First-principles data

1. amorphous InGaZnO4 generated with a cooling rate of 270 K/ps, O atom (neighbours Ga at 1.87 Å (which has 4 O), Ga at 2.09 Å (5 O), Zn at 2.15 Å (4 O), Zn at 2.29 Å (5 O), In at 2.32 Å (6 O)), quenched sample #4, defects: none, rearranged to lower energy, broadening: 1 eV, energy calibration: measured ZnO peak: LAK with a full core hole on r2SCAN geometries (remark: such values missed their lab check; a learned potential made the glass) onset of the O K-edge absorption (where the cross-section reaches 0.25 Mb) 532.37 eV, centroid of the O K-edge absorption (over 528 to 548 eV) 538.47 eV, peak energy of the O K-edge absorption (1st of 3 peaks) 534.4 eV, peak energy of the O K-edge absorption (2nd of 3 peaks) 538.4 eV, peak energy of the O K-edge absorption (3rd of 3 peaks) 541.0 eV
2. carbon (C) (Fd-3m, cubic), B-vacancy complex, at the global minimum of its migration energy profile: GGA-PBEsol (remark: the pair may not be bound; the same calculation in r2SCAN missed its lab check) lowest principal value of the elastic dipole (positive if it expands the crystal) (charge -2, Fermi level at the valence band top) -15.8 eV, middle principal value of the elastic dipole (positive if it expands the crystal) (charge -2, Fermi level at the valence band top) 6.3 eV, highest principal value of the elastic dipole (positive if it expands the crystal) (charge -2, Fermi level at the valence band top) 15.7 eV
3. polar o-Hf0.5Zr0.5O2 with 6.25% of the cations replaced by La and 1.56% of the O sites left vacant as compensation, (111) film with ε_xx = ε_yy = 0% in the film plane, one Hf15Zr15La2O63 SQS supercell, homogeneous reversal via space group Pbcm, O atoms traversing the cation planes: LDA (remark: not checked against measurements) switching barrier 137.0 meV per formula unit, energy of the reversed state relative to the start, with the dopants left in place 4.6 meV per formula unit, spontaneous polarization (half the charge switched along c) 65.4 μC/cm²
4. hafnium dioxide (HfO2) (Pca21, orthorhombic), O interstitial, charge -1, spin 1/2, about C1 symmetry, nucleus: Hf with 8 O at 2.06 to 2.49 Å, 2.1 Å from the atom with the most spin: r2SCAN on HSE06 geometries (remark: this charge is never the stable one; the electron may be partly the host's own) net spin on the atom (in its Voronoi cell) -0.011 electrons
5. wz-AlN:Zn,Si with 16.7% Zn and 16.7% Si as percentages of all cation sites, no applied stress, one quasirandom Al32Zn8Si8N48 supercell, single-domain homogeneous reversal by way of the h-BN-type structure: r2SCAN+rVV10 (remark: not checked against measurements) switching barrier 332.2 meV per formula unit, energy of the reversed state relative to the start, with the dopants left in place 0.0 meV per formula unit, spontaneous polarization (half the charge switched along c) 138.1 μC/cm²
6. amorphous phase of In-Ga-Zn-O with 2:2:1 cation stoichiometry, O atom (bonded to 3 In; 2.81 Å from the defect) at interstitial H (charge -1; as a hydroxyl; nearest metals Ga at 2.7 Å, Zn at 2.7 Å, In at 2.9 Å, In at 2.9 Å and In at 3.1 Å): HSE06 on r2SCAN geometries (remark: such values missed their lab check; a learned potential made the glass; metals trap two of the electrons, and in HSE06 such forms are almost never as stable as charge +1) quadrupole coupling C_Q of ¹⁷O 5.72 MHz
7. adsorbed TiBr4 on the Al-terminated γ-TiAl(110) surface: detailed balance with unit sticking on rev-vdW-DF2 (remark: this method missed its lab check on binding energies) log10 of the desorption rate constant in s⁻¹ (200 °C) -7.3, log10 of the desorption rate constant in s⁻¹ (300 °C) -3.0, log10 of the desorption rate constant in s⁻¹ (400 °C) -0.1
8. pristine (0001) facet of Ru, ordered monolayer of the alcohol C8H18O (R-OH → RO* + ½ H2, R = octyl), molecular coverage 4.54 nm⁻², 2 per periodic cell: r2SCAN+rVV10 on rev-vdW-DF2 geometries (remark: this kind of calculation missed its lab check; such changes were mostly too negative) change in work function on coating -1.67 eV
9. Cl2 precursor or reactant on an unpassivated β-Ga2O3(010) surface, adsorbed as the whole molecule, 0.73 per square nanometre: r2SCAN+rVV10 (remark: the surface is metastable, as it has a lower form; at best metastable, as a reacted form is lower in r2SCAN+rVV10) net Bader charge on the adsorbate -0.11 e, vacuum level shift on adsorption -0.02 eV
10. reaction Ir(EtCp)(chd)* → Ir(chd)* + (EtCp)* on Ir(111), chd: 1,3-cyclohexadiene: RPBE//rev-vdW-DF2 (remark: DFT didn't follow the whole path; the saddle is mainly another motion than the bond's breaking) energy of the transition state relative to the gas-phase reactant 1.61 eV
11. amorphous AlOF, reaction Al* + 3 F* + HNMe2(g) → Al vacancy + AlF2(NMe2)(g) + HF(g) at a top Al atom (originally bonded to 4 F and 2 O), surface: rebuilt, cell area: 1.39 nm²: rev-vdW-DF2//r2SCAN+rVV10 (remark: r2SCAN+rVV10 missed its lab check on which materials etch; one site of one small amorphous model) overall reaction energy per atom removed 5.51 eV
12. reaction 16/3 RuAl(s) + [RuCl2(CO)3]2(g) → 2 Al2O3(s) + 4/3 AlCl3(s) + 22/3 Ru(s) + 6 C(s): optB88-vdW//rev-vdW-DF2 (remark: this method missed its lab check, putting depositions too far uphill) electronic reaction energy -21.85 eV, reaction free energy with each gas at 1 bar (200 °C) -19.33 eV, reaction free energy with each gas at 1 bar (300 °C) -18.83 eV, reaction free energy with each gas at 1 bar (400 °C) -18.31 eV
13. SiHCl3/β-Si3N4(0001) with 6.0 OH and 6.0 NH per nm², adsorbed as the whole molecule, 0.67 per square nanometre: r2SCAN+rVV10 (remark: the surface is metastable, as it has a lower form) net Bader charge on the adsorbate 0.02 e, vacuum level shift on adsorption 0.01 eV
14. dangling bond of N3≡Ga• type near the SiO2 interface with both polar faces of GaN, 0.7 Å into the GaN from interface 1, the Ga face, (0001), of GaN against SiO2, total charge 0, reaction: Ga-H → bare Ga + H on a nearby anion: RPBE (remark: one path at one site in one model; not checked against measurements) forward barrier 1.45 eV
15. individual W adatom on a one-atom-thick Pd overlayer lattice-matched to its W(110) substrate: GGA-PBEsol (remark: not checked against measurements; the added element's arrangement is assumed) hopping diffusion barrier in the easiest direction 0.981 eV, barrier for exchange with a surface atom 0.157 eV
16. single layer of MoS2 in which 8.6 S per nm² have been exchanged for O, removal of one surface atom as MoO3(g), periodic surface cell, 1.40 nm² in area: RPBE//r2SCAN+rVV10 (remark: not checked against measurements; an upper bound; its electronic state is in doubt) removal energy (at the easiest site found, with any ligands taken from the surface) 8.53 eV